Calculated properties

Formula & System & Theory & Remark & Result \\
\hline
Te-doped InAs (F-43m, 5.6×10²⁰ cm⁻³, 3.12% of As sites substituted) & periodic doping, neutral charge state, lattice vectors held at pristine r2SCAN+rVV10 values, SOC off & DFT (r2SCAN) & the same calculation in HSE06 missed its lab check; the sampled k-points may miss some valleys & Fermi level above the valence band edge 1.455 eV; rise of the absorption edge 1.439 eV; optical effective mass of the electrons 0.238 m_e; unscreened plasma energy 1.79 eV \\
amorphous SiO2 with 4.1 OH per nm² & reaction OH* + MeSH → SMe* + H2O (MeSH = methanethiol), 1.45 nm² cell, gas at 10 Pa & transition-state theory on HSE06-D3(BJ)//r2SCAN+rVV10 & r2SCAN+rVV10 missed its lab check on sticking probabilities; one patch of a glass that a learned potential made; the adsorbed and transition states count from slightly different forms of the surface; the reference surface relaxed to a lower form; the slab has a lower form & log10 of the net rate per site in s⁻¹, ignoring competing reactions (150 °C) -13.6; log10 of the net rate per site in s⁻¹, ignoring competing reactions (250 °C) -11.1; log10 of the net rate per site in s⁻¹, ignoring competing reactions (350 °C) -9.4; log10 of the net rate per site in s⁻¹, ignoring competing reactions (450 °C) -8.1 \\
indium vacancy after H addition in the near-interface region of Al$_{2}$O$_{3}$ (amorphous) on In$_{2}$O$_{3}$(001) (bixbyite) & in the bixbyite In$_{2}$O$_{3}$ region, d = 3.7 Å from interface 1 & hybrid DFT (HSE06) & one site in one model; this method missed its lab check & isotropic O-17 hyperfine coupling of the atom with the most spin (charge state -1) -50.8 MHz \\
polar o-phase HfO$_{2}$ with Si on 6.25% of cation sites, the dopants occupying neighbouring cation planes one after another, perpendicular to the Pca2_1 c axis & cell and ions relaxed to zero stress, Hf$_{30}$Si$_{2}$O$_{64}$ cell, single-domain state, 1 along the long axis, 3 along P measured from the fluorite phase & DFT (PBEsol) & not checked against measurements & elastic constant C44 80 GPa; elastic constant C55 55 GPa; elastic constant C66 103 GPa \\
amorphous silicon oxycarbide with 9% C and no H (modelled as Si42C10O64) & one N2 molecule, at one cell's lowest site, centred 3.27 Å from the nearest atom of the undisturbed glass, closest contact N to O 3.07 Å, at rest & r2SCAN+rVV10 & the glass is a bond-switching model; for the intact gas, which may also react with the glass & Bader charge of the molecule -0.01 e; bond length in the molecule 1.112 Å; largest displacement of an atom of the glass 0.02 Å; strain energy of the glass 0.00 eV \\
CoSi$_{2}$ (fluorite, C1), Σ11 (113)[1$\bar{1}$0] symmetric tilt GB, Ru on Si site & solute at the Si site with the most free volume, 1 atom per 0.94 nm² & DFT (r2SCAN) & not checked against measurements; the solute relaxes over 1 Å off that site & segregation energy from a substitutional site in bulk CoSi2 (negative if bound) 0.14 eV \\
atomic N on CH$_{3}$C-precovered Rh(111) (5.0 CH$_{3}$C/nm²) & surface cell area 1.01 nm² & optB88-vdW//rev-vdW-DF2 & the same calculation in rev-vdW-DF2 missed its lab check on clean surfaces & formation energy (against NH3(g) and H2(g)) 0.54 eV; change in adsorption energy from the clean surface (positive if weaker) 0.17 eV \\
gas-phase reaction LaCl2(NHMe) → LaCl2 + NHMe & - & CCSD(T)//PBE0-D3(BJ) & not checked against measurements & bond dissociation enthalpy at 298 K 384.0 kJ/mol \\
reaction Hf(Cp)* → Hf* + (Cp)* on Hf/N-terminated HfN(100) & - & optB88-vdW//rev-vdW-DF2 & the same calculation in rev-vdW-DF2 missed its lab check; the program warned about an electronic state; the saddle has no imaginary mode on a rigid slab; close to its periodic image, so may depend on the cell's size; a much lower path may exist & activation barrier from the adsorbed reactant 1.51 eV \\
InGaZnO$_{4}$ with an amorphous structure & Ga atom (neighbours O at 1.86, 1.90 and 1.90 Å; H at 1.54 Å; nearest metal Ga at 3.16 Å; 1.54 Å from the defect) at an O vacancy holding one H (charge -1; as H on metal; the missing O was bonded to 1 In and 2 Ga; nearest metals Ga at 1.5 Å, Zn at 1.6 Å, Zn at 2.3 Å, Ga at 2.5 Å and Ga at 3.0 Å) & LAK on r2SCAN geometries & such values missed their lab check; a learned potential made the glass; metals trap two of the electrons, and in HSE06 such forms are almost never as stable as charge +1 & quadrupole coupling C_Q of ⁷¹Ga -27.1 MHz; field-gradient asymmetry η 0.35 \\
gaseous Cu(PMe3) & name: (trimethylphosphine)copper & r2SCAN-D4//ωB97X-D3(BJ) & not checked against measurements & vertical ionization energy 5.44 eV; adiabatic ionization energy 5.31 eV; adiabatic electron affinity (the anion is in loosely held pieces) 0.38 eV; anion vertical detachment energy (the anion is in loosely held pieces) 1.46 eV \\
gas-phase dissociative electron attachment e⁻ + HfMeCl2 → HfCl2⁻ + CH3 & - & CCSD(T)//ωB97X-D3(BJ) & not checked against measurements & thermochemical threshold energy at 0 K 1.69 eV \\
gas-phase dissociative ionization e⁻ + WF6(SMe2) → WF6⁺ + Me2S + 2 e⁻ & - & ωB97M-V//ωB97X-D3(BJ) & not checked against measurements & thermochemical threshold energy at 0 K 13.94 eV \\
Co(CO)3(NO) adsorbed on Si(100)-(2×1), with one H on each dimer atom & coverage 0.85 per nm², reacted: 1 of its O on 1 Si, its N on 1 Si, inserted into a surface bond, and in the surface 1 Si-Si bond opened & HSE06-D3//r2SCAN+rVV10 & not checked against measurements; other products may be lower & reactive adsorption energy from the gas (negative if exothermic) -0.90 eV \\
gas-phase ion-pair formation e⁻ + Mg(NH2)(OiPr) → Mg(OiPr)⁺ (rearranged) + NH2⁻ + e⁻ & - & B2GP-PLYP-D3(BJ)//ωB97X-D3(BJ) & not checked against measurements & thermochemical threshold energy at 0 K 10.01 eV \\
zinc-blende ZnTe & Cd substituting for Zn ($\mathrm{Cd_{Zn}}$), defect conc. 1E20/cm³, charge 0 & HSE06 (partly with r2SCAN force constants) + T-matrix and Boltzmann transport & the same calculation in r2SCAN missed its lab check; a lower structure may have been missed; this charge state may not be the stable one & lattice thermal conductivity at 200 K 22.0 W/(m K); lattice thermal conductivity at 400 K 10.8 W/(m K); lattice thermal conductivity at 600 K 6.78 W/(m K) \\
gas-phase dissociative electron attachment e⁻ + Zn(OiPr)2 → Zn(OiPr) + OiPr⁻ & - & PBE0-D3(BJ)//ωB97X-D3(BJ) & not checked against measurements & thermochemical threshold energy at 0 K 1.85 eV \\
HCO* → CO* + H* on Al/Ni-terminated NiAl(110) & - & rev-vdW-DF2 & this method missed its lab check & activation barrier from the adsorbed reactant 0.85 eV \\
amorphous-phase Si$_{4}$O$_{5}$N$_{2}$ & one CO2 molecule, static, min.-energy site, 1 cell, d(center–nearest atom) = 2.7 Å in pristine glass, min. contact d(C···O) = 2.74 Å & r2SCAN+rVV10 & a learned potential made the glass; for the intact gas, which may also react with the glass & harmonic wavenumber of the guest with the glass held still (highest mode) 2410 cm-1; harmonic wavenumber of the guest with the glass held still (2nd highest mode) 1350 cm-1; harmonic wavenumber of the guest with the glass held still (3rd highest mode) 640 cm-1; harmonic wavenumber of the guest with the glass held still (4th highest mode) 630 cm-1; harmonic wavenumber of the guest with the glass held still (5th highest mode) 190 cm-1; harmonic wavenumber of the guest with the glass held still (6th highest mode) 180 cm-1 \\
SiCl4 adsorbed on Ni-terminated δ-Ni2Si(100) (axes b < a < c) & - & rev-vdW-DF2 & this method missed its lab check & adsorption energy (negative if bound) -0.95 eV; formation energy (against HCl(g), SiH4(g) and H2(g)) -4.10 eV \\
H-Ge(100) surface (2×1, 1 H on each dimer atom) & etch step (*Ge)2GeF2 + H2O(g) → (*Ge)GeF2(OH) + *GeH (H2O breaking the Ge-Ge back bond; once the site has reacted with 1 HF), 1.28 nm² surface cell & HSE06-D3(BJ)//r2SCAN+rVV10 & r2SCAN+rVV10 missed its lab check on barriers & activation barrier (from the adsorbed state) 1.69 eV; transition-state energy (relative to the separated reactants) 1.37 eV; reverse barrier 1.05 eV; overall barrier (largest rise from any state to a later one) 1.69 eV \\
clean GaN(10$\bar{1}$0) & surface N atom (bonded to H and 3 Ga; level with the adsorbate-free surface's top heavy atom) beside reacted HBr (split into Br (on Ga) and H (on N)), θ = 1.01 nm⁻² & r2SCAN+rVV10 & other products may be lower & bond length N-H 1.02 Å; shortest bond length N-Ga 1.93 Å; longest bond length N-Ga 1.95 Å \\
monoclinic HfO$_{2}$ & Cu interstitial ($\mathrm{Cu_{i}}$), charge +2, spin 1/2, about Ci symmetry, nucleus: O with 1 Cu at 1.91 Å and 3 Hf at 2.15 to 2.21 Å, 1.91 Å from the atom with the most spin, mean of 2 alike & hybrid DFT (HSE06) & - & principal ¹⁷O hyperfine value (smallest in size) -23.5 MHz; principal ¹⁷O hyperfine value (middle in size) -23.8 MHz; principal ¹⁷O hyperfine value (largest in size) -72.6 MHz; core-polarization part of the isotropic ¹⁷O hyperfine coupling 12.9 MHz \\
HF-mediated hydrolysis of the Si–Br bond on halogen-etched silicon in aqueous media (cluster model: SiH$_{2}$(SiH$_{3}$)–Br) & plus 3 explicit H2O, etchant conc. 1 M, proceeding associatively & r2SCAN-D4/SMD//B3LYP-D4 & this method missed its lab check; no saddle was found, so a constrained structure stands in for it & Gibbs energy of the first transition state relative to the separated reactants (Si-O forms, 25 °C) 31.7 kJ/mol \\